Relaxed structures from a DFT study of Fe on Mo's site beside O on S's site in free-standing monolayer 2H-MoS2

They can include metastable forms and reference structures, such as a clean host or a free molecule. Learned potentials proposed many of the starting structures, and made any amorphous part.

A slab (FeMo35OS71, charge -1, net moment 3 μB), relaxed in HSE06:
108
Lattice="18.902 0 0 -9.451 16.3696 0 0 0 19" pbc="T T F"
S 0.022 1.907 7.835
S 3.149 1.849 8.01
S 15.805 1.818 8.024
S 14.185 4.542 8.046
S -1.576 4.577 8.003
S 1.6 4.58 8.005
S 4.735 4.56 8.049
S -3.151 7.284 8.049
S 0.003 7.306 8.03
S 3.155 7.289 8.049
S -6.314 12.734 8.043
S 6.288 12.706 8.04
S 9.449 12.69 8.043
S 4.719 15.44 8.033
S 7.89 15.424 8.036
S -7.958 15.479 8.045
S -4.745 15.465 8.031
S 6.298 1.825 8.056
S 9.457 1.82 8.065
S 12.623 1.817 8.054
S 7.882 4.544 8.068
S 11.034 4.54 8.068
S 6.303 7.272 8.068
S 9.455 7.266 8.073
S 12.607 7.268 8.065
S -4.73 10.007 8.061
S -1.58 10.017 8.054
S 1.573 10.015 8.055
S 4.721 9.999 8.062
S 7.87 9.985 8.067
S 11.03 9.988 8.066
S -3.16 12.74 8.057
S -0.006 12.74 8.058
S 3.143 12.728 8.057
S -1.582 15.467 8.057
S 1.575 15.463 8.06
Fe 18.857 0.029 9.492
Mo -1.451 2.743 9.502
Mo 1.533 2.74 9.503
Mo 3.135 0.039 9.557
Mo 6.281 0.001 9.595
Mo 9.449 0.002 9.607
Mo 4.707 2.741 9.588
Mo 7.875 2.725 9.611
Mo 11.045 2.721 9.609
Mo 14.22 2.723 9.584
Mo 9.458 5.447 9.618
Mo 12.618 5.446 9.608
Mo -3.139 5.453 9.584
Mo 0.007 5.474 9.555
Mo 3.151 5.467 9.587
Mo 6.301 5.454 9.611
Mo -4.72 8.184 9.607
Mo -1.572 8.192 9.593
Mo 1.574 8.192 9.595
Mo 4.721 8.184 9.611
Mo 7.876 8.174 9.618
Mo 11.034 8.173 9.616
Mo -6.302 10.919 9.607
Mo -3.156 10.92 9.604
Mo -0.005 10.921 9.604
Mo 3.147 10.913 9.607
Mo 6.291 10.904 9.61
Mo 9.449 10.893 9.609
Mo -1.583 13.649 9.604
Mo 1.573 13.643 9.605
Mo 4.726 13.634 9.596
Mo 7.875 13.585 9.582
Mo 10.997 13.615 9.581
Mo -4.747 13.654 9.592
Mo 6.312 16.334 9.56
Mo 3.166 16.367 9.598
O 0.005 1.917 10.537
S -8.006 15.559 11.033
S 3.072 1.837 11.102
S 6.275 1.819 11.143
S 12.648 1.815 11.143
S 15.874 1.811 11.083
S -1.531 4.518 11.101
S 1.553 4.521 11.103
S 4.709 4.546 11.145
S 14.211 4.528 11.141
S -3.136 7.265 11.142
S 0.001 7.269 11.131
S 3.138 7.271 11.149
S -1.579 10.007 11.148
S 1.568 10.005 11.15
S -3.168 12.746 11.144
S 9.45 12.719 11.145
S -6.323 12.757 11.146
S -4.776 15.481 11.13
S -1.593 15.468 11.148
S 1.584 15.465 11.149
S 4.752 15.457 11.136
S 7.948 15.5 11.055
S 9.458 1.816 11.155
S 7.875 4.539 11.161
S 11.044 4.536 11.159
S 6.295 7.269 11.161
S 9.457 7.266 11.165
S 12.617 7.264 11.158
S -4.726 10.009 11.154
S 4.718 10.001 11.159
S 7.87 9.995 11.16
S 11.033 9.998 11.157
S -0.007 12.739 11.152
S 3.15 12.735 11.151
S 6.3 12.73 11.155

A slab (FeMo35OS71, charge -1, net moment 5 μB), relaxed in HSE06:
108
Lattice="18.902 0 0 -9.451 16.3696 0 0 0 19" pbc="T T F"
S -0.003 1.898 7.833
S 3.139 1.839 8.013
S 15.782 1.829 8.038
S -1.586 4.589 8.001
S 1.591 4.564 8.011
S 14.174 4.551 8.049
S 0.003 7.304 8.032
S -6.293 12.717 8.043
S 6.298 12.723 8.05
S -7.892 15.44 8.033
S 4.704 15.441 8.031
S -4.72 15.455 8.033
S 6.295 1.823 8.058
S 9.451 1.822 8.068
S 12.61 1.821 8.061
S 7.876 4.546 8.07
S 11.026 4.544 8.071
S 4.729 4.555 8.051
S -3.153 7.288 8.05
S 3.154 7.283 8.052
S 6.3 7.273 8.07
S 9.45 7.27 8.075
S 12.602 7.273 8.068
S -4.723 10.002 8.061
S -1.575 10.014 8.055
S 1.576 10.013 8.057
S 4.724 10.001 8.065
S 7.87 9.992 8.071
S 11.03 9.991 8.069
S -3.147 12.732 8.058
S 0 12.737 8.06
S 3.146 12.728 8.063
S 9.45 12.701 8.05
S -1.575 15.463 8.059
S 1.57 15.462 8.063
S 7.914 15.473 8.077
Mo 1.511 2.72 9.502
Mo -1.482 2.768 9.507
Fe -9.363 16.324 9.515
Mo 3.161 0.023 9.56
Mo 9.448 0.002 9.611
Mo 4.7 2.735 9.589
Mo 7.869 2.726 9.613
Mo 11.034 2.724 9.614
Mo 14.204 2.736 9.592
Mo -3.147 5.462 9.586
Mo 0.001 5.471 9.557
Mo 3.145 5.459 9.589
Mo 6.296 5.453 9.613
Mo 9.451 5.451 9.62
Mo 12.609 5.453 9.611
Mo -4.721 8.185 9.609
Mo -1.571 8.191 9.595
Mo 1.574 8.189 9.597
Mo 4.72 8.183 9.612
Mo 7.873 8.178 9.62
Mo 11.03 8.177 9.619
Mo -6.293 10.911 9.61
Mo -3.149 10.914 9.607
Mo 0 10.918 9.606
Mo 3.148 10.912 9.61
Mo 6.293 10.912 9.613
Mo 9.451 10.9 9.612
Mo -4.73 13.643 9.596
Mo -1.576 13.645 9.606
Mo 1.573 13.643 9.609
Mo 4.727 13.64 9.603
Mo 7.881 13.601 9.594
Mo 11.027 13.596 9.586
Mo -3.16 16.368 9.598
Mo 3.155 16.366 9.604
Mo 6.252 16.356 9.575
O -0.028 1.887 10.511
S 7.963 15.534 11.042
S 3.064 1.827 11.101
S 6.27 1.818 11.145
S 12.632 1.819 11.147
S 15.85 1.823 11.089
S -1.541 4.533 11.108
S 1.544 4.505 11.101
S 4.703 4.541 11.146
S 14.2 4.542 11.146
S -3.137 7.27 11.146
S 0.002 7.266 11.133
S 3.137 7.265 11.15
S -3.156 12.738 11.149
S 9.456 12.726 11.149
S -7.927 15.508 11.076
S -4.753 15.471 11.135
S 9.45 1.818 11.159
S 7.868 4.541 11.163
S 11.035 4.541 11.162
S 6.292 7.269 11.163
S 9.452 7.27 11.167
S 12.611 7.27 11.161
S -4.72 10.004 11.158
S -1.573 10.003 11.151
S 1.571 10.001 11.153
S 4.72 10.002 11.161
S 7.87 10.001 11.161
S 11.033 10 11.16
S -6.301 12.74 11.152
S -0.003 12.735 11.156
S 3.151 12.733 11.153
S 6.305 12.74 11.159
S -1.587 15.464 11.152
S 1.576 15.463 11.154
S 4.729 15.454 11.156

A slab (FeMo35OS71, charge -2, net moment 4 μB), relaxed in r2SCAN+rVV10:
108
Lattice="19.0338 0 0 -9.5169 16.4837 0 0 0 19" pbc="T T F"
S 0.023 1.914 7.825
S 12.707 1.832 8.048
S 15.907 1.827 8.018
S 3.168 1.851 8.011
S -1.588 4.6 8.003
S 1.61 4.609 8.002
S 4.766 4.589 8.05
S 14.283 4.574 8.043
S -3.171 7.33 8.047
S 3.175 7.336 8.048
S 0.002 7.35 8.028
S -1.588 10.079 8.049
S 1.582 10.078 8.05
S -6.344 12.82 8.046
S -0.005 12.821 8.05
S 3.159 12.811 8.047
S 6.322 12.793 8.037
S 9.516 12.818 8.047
S 7.899 15.522 8.011
S -7.931 15.563 8.006
S -4.753 15.568 8.032
S 1.581 15.566 8.049
S 4.739 15.55 8.031
S 6.341 1.838 8.054
S 9.521 1.834 8.061
S 7.934 4.58 8.067
S 11.11 4.577 8.064
S 6.346 7.327 8.066
S 9.52 7.325 8.069
S 12.694 7.325 8.062
S -4.757 10.074 8.056
S 4.749 10.065 8.055
S 7.928 10.069 8.062
S 11.105 10.073 8.062
S -3.171 12.821 8.05
S -1.586 15.569 8.051
Fe -0.033 0.104 9.494
Mo -1.469 2.751 9.506
Mo 1.536 2.761 9.507
Mo 3.172 0.019 9.562
Mo 9.517 -0.002 9.609
Mo 7.929 2.746 9.616
Mo 11.12 2.742 9.612
Mo 14.316 2.741 9.588
Mo 4.738 2.757 9.595
Mo -3.16 5.489 9.59
Mo 0.007 5.507 9.562
Mo 3.17 5.503 9.596
Mo 6.343 5.495 9.618
Mo 9.523 5.492 9.622
Mo 12.704 5.488 9.612
Mo -4.75 8.241 9.612
Mo -1.582 8.244 9.599
Mo 1.583 8.245 9.601
Mo 4.751 8.241 9.616
Mo 7.931 8.242 9.621
Mo 11.11 8.241 9.619
Mo -6.337 10.994 9.61
Mo -3.17 10.991 9.608
Mo -0.004 10.991 9.607
Mo 3.163 10.986 9.609
Mo 6.328 10.981 9.611
Mo 9.515 10.992 9.611
Mo -4.759 13.741 9.598
Mo -1.587 13.737 9.606
Mo 1.581 13.733 9.605
Mo 4.745 13.724 9.597
Mo 7.906 13.705 9.587
Mo 11.098 13.735 9.588
Mo 6.348 16.448 9.564
Mo -3.177 16.482 9.601
Mo 3.174 16.479 9.597
O 0.009 1.925 10.548
S 3.089 1.838 11.11
S 15.979 1.818 11.098
S -1.544 4.54 11.115
S 1.563 4.548 11.12
S 0.001 7.314 11.146
S 9.515 12.843 11.149
S -7.981 15.634 11.093
S -4.785 15.584 11.141
S 4.767 15.566 11.141
S 7.94 15.584 11.098
S 6.319 1.831 11.156
S 9.524 1.829 11.165
S 12.731 1.827 11.153
S 4.741 4.575 11.159
S 7.93 4.574 11.173
S 11.119 4.571 11.169
S 14.307 4.56 11.153
S -3.157 7.313 11.157
S 3.159 7.32 11.164
S 6.34 7.326 11.173
S 9.522 7.327 11.175
S 12.702 7.321 11.169
S -4.754 10.076 11.166
S -1.586 10.071 11.162
S 1.579 10.071 11.163
S 4.746 10.071 11.171
S 7.927 10.081 11.169
S 11.106 10.082 11.167
S -6.354 12.841 11.154
S -3.178 12.827 11.16
S -0.004 12.821 11.163
S 3.165 12.82 11.161
S 6.331 12.816 11.161
S -1.594 15.57 11.161
S 1.591 15.567 11.159

A slab (FeMo35OS71, charge -2, net moment 4 μB), relaxed in r2SCAN+rVV10:
108
Lattice="19.0338 0 0 -9.5169 16.4837 0 0 0 19" pbc="T T F"
S 0 1.872 7.825
S 3.15 1.85 8.01
S 15.884 1.849 8.01
S -1.594 4.59 8.004
S 1.594 4.589 8.005
S 4.757 4.583 8.045
S 14.276 4.583 8.045
S -3.172 7.332 8.046
S 0 7.346 8.029
S 3.171 7.332 8.046
S -6.339 12.814 8.037
S 6.338 12.814 8.037
S 9.517 12.801 8.045
S -7.975 15.57 8.043
S -4.758 15.559 8.022
S 4.758 15.56 8.023
S 7.974 15.57 8.042
S 6.334 1.832 8.052
S 9.517 1.832 8.061
S 12.699 1.832 8.052
S 7.929 4.576 8.065
S 11.104 4.576 8.065
S 6.342 7.325 8.064
S 9.517 7.323 8.07
S 12.691 7.325 8.064
S -4.756 10.072 8.058
S -1.586 10.08 8.05
S 1.586 10.08 8.05
S 4.756 10.072 8.058
S 7.926 10.067 8.064
S 11.107 10.067 8.064
S -3.169 12.819 8.052
S 0 12.823 8.052
S 3.169 12.819 8.052
S -1.586 15.568 8.052
S 1.586 15.568 8.052
Mo -1.508 2.736 9.506
Mo 1.507 2.735 9.507
Fe 9.517 16.449 9.498
Mo 3.18 0.014 9.559
Mo 15.855 0.014 9.559
Mo 7.922 2.741 9.614
Mo 11.112 2.741 9.614
Mo 4.729 2.751 9.59
Mo 14.304 2.75 9.59
Mo -3.161 5.494 9.59
Mo 0 5.5 9.561
Mo 3.161 5.494 9.59
Mo 6.336 5.491 9.614
Mo 9.517 5.489 9.622
Mo 12.697 5.491 9.614
Mo -4.751 8.241 9.613
Mo -1.583 8.245 9.599
Mo 1.582 8.245 9.599
Mo 4.75 8.24 9.613
Mo 7.926 8.238 9.621
Mo 11.107 8.238 9.621
Mo -6.336 10.994 9.612
Mo -3.169 10.99 9.609
Mo 0 10.992 9.607
Mo 3.169 10.99 9.609
Mo 6.336 10.993 9.612
Mo 9.517 10.983 9.613
Mo -4.762 13.739 9.598
Mo -1.586 13.737 9.607
Mo 1.585 13.737 9.607
Mo 4.762 13.738 9.597
Mo 7.926 13.707 9.587
Mo 11.107 13.706 9.587
Mo -3.185 16.476 9.599
Mo 0 16.481 9.61
Mo 3.185 16.476 9.599
O -0.001 1.878 10.53
S 3.077 1.836 11.106
S 15.957 1.836 11.106
S -1.55 4.533 11.114
S 1.55 4.532 11.113
S 0 7.311 11.143
S -8.024 15.647 11.052
S -4.791 15.577 11.147
S 4.791 15.577 11.146
S 8.025 15.647 11.051
S 6.31 1.826 11.153
S 9.517 1.827 11.166
S 12.723 1.826 11.153
S 4.732 4.569 11.153
S 7.921 4.57 11.171
S 11.112 4.57 11.171
S 14.302 4.569 11.153
S -3.157 7.314 11.158
S 3.156 7.314 11.158
S 6.333 7.321 11.171
S 9.517 7.323 11.175
S 12.7 7.321 11.171
S -4.753 10.075 11.168
S -1.583 10.071 11.161
S 1.583 10.071 11.161
S 4.752 10.075 11.168
S 7.925 10.077 11.169
S 11.109 10.077 11.169
S -6.348 12.837 11.164
S -3.177 12.827 11.159
S 0 12.823 11.163
S 3.176 12.827 11.159
S 6.347 12.837 11.163
S 9.517 12.83 11.152
S -1.597 15.57 11.16
S 1.596 15.57 11.16

A slab (FeMo35OS71, charge -2, net moment 6 μB), relaxed in r2SCAN+rVV10:
108
Lattice="19.0338 0 0 -9.5169 16.4837 0 0 0 19" pbc="T T F"
S 0 1.9 7.819
S 3.16 1.84 8.018
S 15.874 1.84 8.017
S -1.601 4.603 7.997
S 1.602 4.603 7.998
S 4.763 4.583 8.05
S 14.271 4.583 8.049
S -3.174 7.335 8.045
S 3.175 7.335 8.046
S 0 7.351 8.025
S -7.9 15.541 8.045
S 7.901 15.541 8.046
S -4.731 15.557 8.04
S 4.731 15.558 8.04
S 6.341 1.833 8.061
S 9.517 1.835 8.07
S 12.693 1.833 8.06
S 7.931 4.58 8.072
S 11.102 4.58 8.071
S 6.346 7.329 8.069
S 9.517 7.329 8.076
S 12.687 7.329 8.068
S -4.75 10.069 8.062
S -1.584 10.08 8.052
S 1.584 10.08 8.052
S 4.75 10.068 8.062
S 7.93 10.078 8.071
S 11.103 10.078 8.071
S -6.314 12.8 8.051
S -3.157 12.815 8.058
S 0 12.82 8.058
S 3.157 12.815 8.057
S 6.314 12.8 8.05
S 9.517 12.841 8.071
S -1.578 15.566 8.059
S 1.578 15.566 8.059
Mo -1.523 2.758 9.501
Mo 1.523 2.757 9.501
Mo 3.202 0.004 9.576
Mo 15.832 0.004 9.576
Fe 0.003 0.135 9.551
Mo 7.924 2.747 9.622
Mo 11.11 2.747 9.622
Mo 4.732 2.751 9.597
Mo 14.302 2.75 9.596
Mo -3.164 5.499 9.589
Mo 0 5.505 9.555
Mo 3.164 5.499 9.59
Mo 6.339 5.495 9.619
Mo 9.517 5.495 9.628
Mo 12.695 5.495 9.618
Mo -4.749 8.239 9.616
Mo -1.582 8.244 9.599
Mo 1.583 8.244 9.599
Mo 4.749 8.239 9.617
Mo 7.928 8.246 9.627
Mo 11.106 8.246 9.627
Mo -6.328 10.983 9.62
Mo -3.163 10.986 9.615
Mo 0 10.988 9.612
Mo 3.163 10.986 9.615
Mo 6.328 10.983 9.62
Mo 9.517 11.001 9.622
Mo -7.882 13.715 9.604
Mo -4.739 13.731 9.609
Mo -1.579 13.734 9.616
Mo 1.58 13.734 9.616
Mo 4.74 13.73 9.609
Mo 7.882 13.716 9.604
Mo -3.165 16.477 9.61
Mo 0 16.482 9.62
Mo 3.165 16.477 9.609
O -0.002 1.905 10.528
S 3.078 1.838 11.11
S 15.955 1.838 11.11
S -1.553 4.544 11.109
S 1.552 4.543 11.109
S 0 7.31 11.141
S -7.931 15.592 11.103
S 7.93 15.592 11.103
S 6.315 1.831 11.162
S 9.517 1.831 11.175
S 12.719 1.831 11.161
S 4.733 4.573 11.157
S 7.922 4.577 11.178
S 11.112 4.577 11.177
S 14.301 4.573 11.155
S -3.155 7.314 11.16
S 3.155 7.314 11.161
S 6.335 7.325 11.176
S 9.517 7.33 11.181
S 12.699 7.325 11.175
S -4.744 10.067 11.175
S -1.58 10.065 11.166
S 1.58 10.065 11.166
S 4.744 10.067 11.175
S 7.928 10.085 11.177
S 11.106 10.085 11.177
S -6.318 12.816 11.173
S -3.162 12.818 11.171
S 0 12.816 11.173
S 3.162 12.818 11.171
S 6.318 12.816 11.173
S 9.517 12.86 11.154
S -4.758 15.574 11.157
S -1.586 15.567 11.173
S 1.587 15.567 11.172
S 4.758 15.574 11.156

A slab (FeMo35OS71, charge -2, net moment 4 μB), relaxed in HSE06:
108
Lattice="18.902 0 0 -9.451 16.3696 0 0 0 19" pbc="T T F"
S 0.022 1.915 7.834
S 3.152 1.839 8.016
S 15.797 1.813 8.033
S -1.579 4.578 8.007
S 1.6 4.583 8.007
S 0.002 7.304 8.035
S 6.278 12.703 8.048
S 4.7 15.439 8.041
S 7.835 15.413 8.023
S -7.876 15.453 8.013
S -4.718 15.459 8.037
S 6.301 1.825 8.059
S 9.457 1.821 8.068
S 12.619 1.818 8.058
S 7.882 4.548 8.072
S 11.033 4.545 8.072
S 14.183 4.543 8.052
S 4.735 4.56 8.053
S -3.151 7.282 8.055
S 3.154 7.288 8.052
S 6.303 7.277 8.071
S 9.455 7.273 8.076
S 12.605 7.273 8.071
S -4.724 10.004 8.064
S -1.578 10.011 8.057
S 1.571 10.01 8.057
S 4.716 9.997 8.063
S 7.872 9.998 8.07
S 11.029 10 8.071
S -6.301 12.727 8.053
S -3.15 12.731 8.059
S -0.005 12.733 8.059
S 3.136 12.723 8.057
S 9.45 12.722 8.056
S -1.574 15.461 8.058
S 1.568 15.458 8.06
Fe -0.02 0.107 9.504
Mo -1.461 2.75 9.506
Mo 1.536 2.749 9.503
Mo 3.159 0.023 9.56
Mo 9.45 -0.001 9.609
Mo 4.709 2.74 9.59
Mo 7.876 2.728 9.613
Mo 11.042 2.724 9.613
Mo 14.215 2.724 9.59
Mo -3.14 5.454 9.59
Mo 0.006 5.474 9.56
Mo 3.15 5.468 9.591
Mo 6.301 5.457 9.613
Mo 9.457 5.453 9.62
Mo 12.616 5.45 9.613
Mo -4.719 8.184 9.612
Mo -1.572 8.189 9.599
Mo 1.573 8.19 9.599
Mo 4.718 8.184 9.613
Mo 7.876 8.183 9.62
Mo 11.033 8.181 9.619
Mo -6.293 10.916 9.611
Mo -3.149 10.914 9.609
Mo -0.004 10.915 9.607
Mo 3.141 10.91 9.609
Mo 6.283 10.903 9.612
Mo 9.449 10.91 9.612
Mo -4.728 13.646 9.597
Mo -1.577 13.642 9.606
Mo 1.568 13.638 9.607
Mo 4.71 13.628 9.6
Mo 7.855 13.599 9.59
Mo 11.019 13.628 9.588
Mo 6.29 16.327 9.571
Mo -3.153 16.367 9.598
Mo 3.15 16.365 9.6
O 0.006 1.922 10.539
S 3.075 1.828 11.098
S 6.277 1.819 11.144
S 12.641 1.815 11.146
S 15.867 1.807 11.088
S -1.533 4.52 11.109
S 1.555 4.522 11.109
S 4.709 4.546 11.146
S 14.207 4.53 11.146
S -3.136 7.264 11.148
S 0.002 7.266 11.136
S -6.309 12.749 11.147
S 9.452 12.746 11.143
S -7.92 15.521 11.09
S -4.75 15.477 11.132
S 4.726 15.454 11.14
S 7.875 15.471 11.098
S 9.457 1.817 11.157
S 7.874 4.543 11.162
S 11.041 4.54 11.161
S 3.138 7.27 11.152
S 6.295 7.274 11.162
S 9.455 7.274 11.166
S 12.614 7.27 11.162
S -4.721 10.006 11.159
S -1.576 10.002 11.153
S 1.567 10.001 11.154
S 4.713 10 11.162
S 7.871 10.007 11.161
S 11.03 10.009 11.16
S -3.157 12.739 11.151
S -0.006 12.733 11.155
S 3.142 12.729 11.155
S 6.287 12.723 11.156
S -1.584 15.462 11.152
S 1.576 15.459 11.152

A slab (FeMo35OS71, charge -2, net moment 4 μB), relaxed in HSE06:
108
Lattice="18.902 0 0 -9.451 16.3696 0 0 0 19" pbc="T T F"
S 0.019 1.912 7.832
S 3.151 1.836 8.015
S 15.796 1.809 8.033
S -1.58 4.577 8.004
S 1.6 4.581 8.004
S 0.002 7.304 8.033
S -7.878 15.45 8.014
S 4.698 15.437 8.043
S 7.833 15.409 8.023
S -4.719 15.457 8.038
S 6.301 1.823 8.059
S 9.456 1.819 8.07
S 12.617 1.816 8.06
S 7.881 4.547 8.073
S 11.032 4.543 8.073
S 14.182 4.541 8.051
S 4.735 4.559 8.052
S -3.152 7.282 8.053
S 3.154 7.288 8.052
S 6.303 7.276 8.073
S 9.454 7.272 8.078
S 12.604 7.272 8.071
S -4.725 10.003 8.065
S -1.578 10.012 8.057
S 1.571 10.011 8.058
S 4.716 9.997 8.066
S 7.871 9.996 8.073
S 11.028 9.998 8.073
S -6.302 12.726 8.054
S -3.151 12.731 8.06
S -0.005 12.732 8.061
S 3.136 12.722 8.061
S 6.277 12.702 8.051
S 9.449 12.719 8.058
S -1.574 15.459 8.06
S 1.568 15.456 8.063
Fe -0.021 0.105 9.504
Mo -1.461 2.749 9.504
Mo 1.535 2.747 9.501
Mo 3.157 0.021 9.56
Mo 4.708 2.739 9.589
Mo 7.875 2.726 9.614
Mo 11.041 2.722 9.614
Mo 14.214 2.722 9.59
Mo 12.615 5.449 9.613
Mo -3.141 5.453 9.588
Mo 0.006 5.473 9.557
Mo 3.149 5.467 9.589
Mo 6.3 5.456 9.614
Mo 9.457 5.452 9.622
Mo -4.719 8.183 9.612
Mo -1.572 8.188 9.597
Mo 1.572 8.189 9.598
Mo 4.718 8.183 9.614
Mo 7.875 8.181 9.622
Mo 11.032 8.18 9.621
Mo -6.293 10.915 9.612
Mo -3.15 10.913 9.609
Mo -0.005 10.914 9.608
Mo 3.141 10.908 9.612
Mo 6.282 10.901 9.615
Mo 9.449 10.908 9.615
Mo -4.728 13.645 9.598
Mo -1.577 13.641 9.608
Mo 1.568 13.636 9.611
Mo 4.709 13.627 9.604
Mo 7.855 13.597 9.593
Mo 11.019 13.626 9.59
Mo 6.289 16.325 9.572
Mo -3.155 16.366 9.599
Mo -0.002 16.367 9.612
Mo 3.149 16.363 9.603
O 0.004 1.921 10.537
S 3.074 1.827 11.096
S 6.275 1.818 11.145
S 12.641 1.815 11.148
S 15.867 1.806 11.087
S -1.533 4.519 11.106
S 1.553 4.521 11.106
S 4.707 4.544 11.145
S 14.208 4.529 11.145
S -3.136 7.263 11.147
S 0.001 7.264 11.134
S -6.309 12.748 11.149
S 9.451 12.744 11.146
S -7.92 15.519 11.091
S -4.752 15.476 11.132
S 4.726 15.453 11.142
S 7.876 15.471 11.099
S 9.456 1.816 11.159
S 7.873 4.541 11.163
S 11.041 4.539 11.162
S 3.137 7.268 11.152
S 6.294 7.272 11.164
S 9.455 7.272 11.168
S 12.614 7.268 11.162
S -4.721 10.005 11.16
S -1.576 10 11.154
S 1.566 9.998 11.155
S 4.712 9.997 11.165
S 7.871 10.005 11.164
S 11.031 10.007 11.162
S -3.159 12.738 11.152
S -0.007 12.731 11.158
S 3.141 12.727 11.159
S 6.287 12.722 11.159
S -1.586 15.461 11.154
S 1.575 15.458 11.156

A slab (FeMo35OS71, charge -2, net moment 6 μB), relaxed in HSE06:
108
Lattice="18.902 0 0 -9.451 16.3696 0 0 0 19" pbc="T T F"
S 0 1.89 7.831
S 3.14 1.83 8.027
S 15.762 1.83 8.027
S -1.59 4.57 8.006
S 1.591 4.57 8.006
S 0 7.299 8.032
S -4.697 15.452 8.046
S 4.697 15.452 8.046
S 6.298 1.821 8.065
S 9.451 1.822 8.074
S 12.604 1.821 8.065
S 7.877 4.549 8.075
S 11.025 4.549 8.075
S 4.731 4.553 8.055
S 14.171 4.553 8.055
S -3.152 7.283 8.051
S 3.152 7.283 8.051
S 6.302 7.278 8.072
S 9.451 7.278 8.079
S 12.6 7.279 8.072
S -4.716 9.998 8.067
S -1.573 10.009 8.057
S 1.573 10.009 8.057
S 4.717 9.998 8.067
S 7.875 10.008 8.075
S 11.027 10.008 8.075
S -6.266 12.709 8.055
S -3.135 12.727 8.062
S 0 12.731 8.062
S 3.135 12.727 8.062
S 6.266 12.709 8.055
S 9.451 12.753 8.078
S -7.836 15.427 8.051
S 7.837 15.427 8.051
S -1.566 15.458 8.064
S 1.567 15.459 8.064
Mo -1.519 2.741 9.505
Mo 1.519 2.741 9.505
Mo 3.184 0.008 9.577
Mo 9.451 -0.002 9.616
Mo 15.718 0.008 9.576
Fe 0 0.144 9.556
Mo 4.703 2.734 9.595
Mo 7.87 2.729 9.618
Mo 11.032 2.729 9.618
Mo 14.198 2.734 9.595
Mo -3.143 5.462 9.588
Mo 0 5.467 9.556
Mo 3.143 5.461 9.588
Mo 6.296 5.458 9.615
Mo 9.451 5.457 9.623
Mo 12.605 5.458 9.615
Mo -4.717 8.182 9.613
Mo -1.572 8.187 9.597
Mo 1.572 8.187 9.597
Mo 4.717 8.182 9.613
Mo 7.873 8.188 9.622
Mo 11.029 8.188 9.622
Mo -6.283 10.905 9.616
Mo -3.14 10.91 9.612
Mo 0 10.912 9.608
Mo 3.14 10.91 9.612
Mo 6.284 10.905 9.616
Mo 9.451 10.923 9.619
Mo -7.82 13.616 9.603
Mo -4.705 13.635 9.607
Mo -1.568 13.639 9.613
Mo 1.568 13.639 9.613
Mo 4.705 13.635 9.607
Mo 7.82 13.616 9.603
Mo -3.141 16.364 9.607
Mo 3.141 16.364 9.607
O 0 1.9 10.532
S 3.065 1.829 11.103
S 15.837 1.829 11.103
S -1.544 4.515 11.103
S 1.544 4.515 11.103
S 4.703 4.544 11.146
S 14.199 4.544 11.146
S -3.134 7.264 11.149
S 0 7.26 11.132
S 3.134 7.264 11.15
S 9.451 12.769 11.141
S -7.864 15.474 11.102
S -4.722 15.467 11.147
S 4.722 15.467 11.147
S 7.864 15.474 11.102
S 6.275 1.819 11.15
S 9.451 1.819 11.162
S 12.627 1.82 11.15
S 7.868 4.546 11.165
S 11.034 4.546 11.165
S 6.292 7.275 11.163
S 9.451 7.279 11.169
S 12.61 7.275 11.163
S -4.711 9.996 11.163
S -1.569 9.996 11.155
S 1.569 9.996 11.155
S 4.711 9.997 11.163
S 7.873 10.013 11.165
S 11.029 10.013 11.165
S -6.27 12.723 11.164
S -3.139 12.729 11.16
S 0 12.727 11.161
S 3.139 12.729 11.16
S 6.27 12.723 11.164
S -1.574 15.459 11.161
S 1.575 15.459 11.161
